Calculated properties

Calculations on the reaction O-H* + Ta(NtBu)(NMe2)3 → O-Ta(NHtBu)(NMe2)3* (Ta(NtBu)(NMe2)3 = (tert-butylimido)tris(dimethylamido)tantalum) on amorphous SiO2 surface with an OH density of 4.1 nm⁻² (1.45 nm² cell, gas at 10 Pa) with transition-state theory on ωB97M-V//r2SCAN+rVV10 (remark: r2SCAN+rVV10 missed its lab check on sticking probabilities; no saddle was found; one patch of a glass that a learned potential made; the product can fall back, so it assumes a further step that takes 1 s; the reference surface relaxed to a lower form; the slab has a lower form) yield a log10 of the net rate per site in s⁻¹ at 150 °C, for this reaction in the absence of competing ones of 4.1, a log10 of the net rate per site in s⁻¹ at 250 °C, for this reaction in the absence of competing ones of 4.1, a log10 of the net rate per site in s⁻¹ at 350 °C, for this reaction in the absence of competing ones of 2.2 and a log10 of the net rate per site in s⁻¹ at 450 °C, for this reaction in the absence of competing ones of -0.4.